DFT results

We ran HISS on the (11-20) surface of KMg2Cd2As3 (R-3m) (6.6 Å film) and found that its calculated Eg^dir is 1.521 eV.